Cd₃Hg₃SeTe₅ (Pmm2) by LDA → theoretical gap between filled and empty levels 0.000 eV
monoclinic LiBaPO₄, N replacing O (site 2 of 4), 1 of 24 replaced by DD-RSH-CAM → theoretical gap between filled and empty levels 5.452 eV, net spin moment of the cell 1 μB, largest spin moment on one atom 0.578 μB
In₃Ga₄P₃As₄ (Cm), Si replacing P (site 2 of 3), 1 of 9 replaced by HSE06 → theoretical gap between filled and empty levels 0.000 eV
In3Ga2Al2Sb7 (Cm), neutral Sb vacancy (site 5 of 7), 42-atom cell by HSE06 → theoretical gap between filled and empty levels 0.000 eV
Y₂ScInN₄ (Pmm2), Cd replacing In, 1 of 4 replaced by HSE06 → theoretical gap between filled and empty levels 0.000 eV
Mg8SiSn3 (Pm-3m), In substituting for Sn, 1 in 6 by HSE06 → theoretical gap between filled and empty levels 0.000 eV
In₂GaP₂As (Cm), neutral vacancy on the P sublattice (site 1 of 4), 36-site supercell by HSE06 → theoretical gap between filled and empty levels 0.000 eV
In₈P₃As₂Sb₃ (Cm) by r2SCAN → theoretical gap between filled and empty levels 0.000 eV
SnSi₁₁ (C222), neutral vacancy on the Sn sublattice, 48-site supercell by HSE06 → theoretical gap between filled and empty levels 0.000 eV
Sc2Pd (Fd-3m) by SOGGA → theoretical gap between filled and empty levels 0.000 eV
SrZrO3 (Pnma), P substituting for O (site 2 of 2), 8.33% P by optB88-vdW → theoretical gap between filled and empty levels 0.038 eV
Ca2AlGeAs (P-1), Pb substituting for As, 1 in 6 by LDA → theoretical gap between filled and empty levels 0.000 eV
melilite-type K₂CoV₂O₇ by LDA → theoretical gap between filled and empty levels 0.462 eV
scheelite-type SrMoO4 (I41/a), Y substituting for Mo, 12.5% Y by HISS → theoretical gap between filled and empty levels 1.092 eV, net spin moment of the cell 3 μB, largest spin moment on one atom 0.694 μB
In₂Ga₂P₃As (R3m), neutral vacancy on the P sublattice (site 3 of 6), 48-site supercell by HSE06 → theoretical gap between filled and empty levels 0.000 eV
In₃GaAs₂Sb₂ (Pmm2), Sn replacing Sb, 1 of 8 replaced by r2SCAN+D3(BJ)-ATM+SOC → theoretical gap between filled and empty levels 0.000 eV
Zr2Sn3S5Se5 (P1), P substituting for S (site 1 of 5), 1 in 10 by BLYP → theoretical gap between filled and empty levels 0.000 eV
PtNi3O6 (R3), neutral Ni vacancy (site 3 of 3), 40-atom cell by PBEsol → theoretical gap between filled and empty levels 0.000 eV
GeSi₁₁ (P31m), neutral vacancy on the Si sublattice (site 5 of 5), 36-site supercell by PBEsol → theoretical gap between filled and empty levels 0.000 eV
CdSnCl₆ (R-3), neutral native Cd interstitial, 32-site supercell by DD-r2SCANH → theoretical gap between filled and empty levels 2.660 eV
In₃Ga₂AlSb₆ (P2), Pb replacing Ga, 1 of 4 replaced by r2SCAN+SOC → theoretical gap between filled and empty levels 0.000 eV
Zn2BiVO6 (P-1), Ti substituting for Bi, 1 in 4 by r2SCAN → theoretical gap between filled and empty levels 0.524 eV
SrYBS₄ (P2₁/m), neutral vacancy on the S sublattice (site 2 of 3), 28-site supercell by PBE0 → theoretical gap between filled and empty levels 2.063 eV
hexagonal Ge₂Bi₂Te₅ by rev-vdW-DF2 → theoretical gap between filled and empty levels 0.000 eV
Ge (P-3m1), substitutional Pd, 1 of 36 replaced by GFN1-xTB (tight binding) → theoretical gap between filled and empty levels 0.000 eV
Si₅Ge₄Sn (C2), Sb replacing Sn, doped with 25% antimony by PBEsol → theoretical gap between filled and empty levels 0.000 eV
InGaSTe (P-6m2), P replacing Te, 1 of 8 replaced by HSE06+D3(BJ) → theoretical gap between filled and empty levels 0.000 eV
hexagonal WSi2 (P6222), Cd substituting for Si, 1 in 18 by PBEsol → theoretical gap between filled and empty levels 0.000 eV
InGa7P6Sb2 (Pm), neutral P vacancy (site 3 of 6), 32-atom cell by PBEsol → theoretical gap between filled and empty levels 0.000 eV
Cu₂ZnSnSe₄ (I-42m), Bi replacing Cu, 1 of 10 replaced by PBEsol → theoretical gap between filled and empty levels 0.000 eV
VMoO₅ (P4/n), Cr replacing vanadium, 1 of 4 replaced by HSE06 → theoretical gap between filled and empty levels 2.091 eV, net spin moment of the cell 5 μB, largest spin moment on one atom 2.089 μB
In₆AlP₅Sb₂ (R3m), neutral vacancy on the Sb sublattice (next to 1 Al and 3 In), 42-site supercell by PBEsol (remark: doubtful: the moment doesn't fit the electron count, so bands are partly filled on this k-mesh) → theoretical gap between filled and empty levels 0.000 eV